| Crystal | Symmetry | System | Theory | Electron effective mass [m_e] |
|---|---|---|---|---|
| Pb2HfZrO6 | R3m | at 1.5 GPa | DFT (PBE) | 0.36 |